Calculated properties

Crystal  Symmetry  Functional  Result
La6Co13Sn  No. 140  r²SCAN  DOS(E_F) (with SOC) 0.63 per eV per atom
ScHfIr2  No. 123  r²SCAN  DOS(E_F) (with SOC) 0.42 per eV per atom; atomisation energy per atom including spin-orbit effects 6.75 eV/atom
Hf6In2Al  P-62m  r²SCAN  DOS(E_F) (with SOC) 0.59 per eV per atom
RuIrZn6  Pmm2  r²SCAN  DOS(E_F) (with SOC) 0.29 per eV per atom; atomisation energy per atom including spin-orbit effects 2.86 eV/atom